First-principles data

When the (001) surface of TbPd2Si2 (I4/mmm) (ending in Si over 2 Pd) is calculated with r²SCAN, the work function is 4.61 eV.